Simulation summary

DFT-HSE06 gives F$_{\mathrm{O}}$ in alpha-quartz germanium oxide (charge 0, spin 1/2, about C1 symmetry, nucleus: Ge with 3 O at 1.77 to 1.78 Å, with the most spin) (remark: this charge is never the stable one; the isotropic part lacks core polarization) a ⁷³Ge isotropic HF parameter a of -753 MHz and an anisotropic ⁷³Ge hyperfine coupling constant b (A∥ = a + 2b) of -19.4 MHz.
DD-PBE0 on HSE06 geometries predicts that V$_{\mathrm{Ge}}$–O$_{\mathrm{i}}$ in germanium (at the measured lattice, charge -1, spin 1/2, about Cs symmetry, nucleus: Ge with 4 Ge at 2.45 to 2.49 Å, 7.51 Å from the atom with the most spin) (remark: probably depends on the cell's size; sensitive to the k-mesh; the isotropic part lacks core polarization) has a ⁷³Ge isotropic HF parameter a of -14.6 MHz and an anisotropic ⁷³Ge hyperfine coupling constant b (A∥ = a + 2b) of -0.93 MHz.